FeIr5 in P2/m by r2SCAN → plasma frequency 5.56 eV, rms Fermi velocity 4.68 ×10⁵ m/s, resistivity times mean free path 8.33 ×10⁻¹⁶ Ω m², lowest plasma frequency 3.90 eV, highest plasma frequency 7.20 eV, resistivity times mean free path along best axis 5.59 ×10⁻¹⁶ Ω m²
BaMgGe in P2_13 by r2SCAN → quadrupole coupling size (Mg) 15.9 MHz, highest NQR line (Mg) 4.78 MHz, field gradient Vzz (Ge) -3.19 ×10²¹ V/m², field gradient's asymmetry (Ge) 0.00, quadrupole coupling size (Ge) 15.1 MHz, highest NQR line (Ge) 2.52 MHz
VRh4Zn3 in R-3m by r2SCAN → mean Bader basin volume (V) 9.1 Å³, mean Bader basin volume (Rh) 16.4 Å³, mean Bader basin volume (Zn) 10.6 Å³
C6H8Li2O10S2 in P-1 by r²SCAN+rVV10 → electrons per atom (filled shells, S 3p) 1.5, band centre from the valence band top (filled shells, S 3p) -7.24 eV
BaZr(AsO4)2 in C2/m by r2SCAN → elastic constant (C44) 42.4 GPa, elastic constant (C55) 30.9 GPa, elastic constant (C66) 31.3 GPa, elastic constant (C15) -14.4 GPa, elastic constant (C25) -17.5 GPa, elastic constant (C35) -11.6 GPa
YIrSb in Pnma by r2SCAN → interband ε2 (0.5 eV) 38, interband ε2 (0.75 eV) 22, interband ε2 (1 eV) 20, interband ε2 (1.25 eV) 16, interband ε2 (1.5 eV) 14, interband ε2 (2 eV) 12
Hf2Pd3Ag in P4mm by r2SCAN → formation energy -0.67 eV per atom
Y2Ni3Ga in P6_3/mmc by r2SCAN → wavelength (dip in reflectance) 660 nm, reflectance (dip in reflectance) 58 %